Simulation summary

[rev-vdW-DF2] Ir(MeCp)(chd) adsorbed on Ir(211) precovered with 7.7 O per nm², 1.82 nm² cell, chd: 1,3-cyclohexadiene (remark: an adsorbate's ring lies on the surface, and has nearly left its metal; an adsorbed state may be short-lived): nearest-neighbour distance from adsorbate Ir to surface Ir = 2.57 angstrom, smallest bond length between C of the adsorbate and Ir of the surface = 2.12 angstrom, longest C-C bond length in the adsorbate = 1.54 angstrom, length of the longest Ir-C bond within the adsorbed species = 2.29 angstrom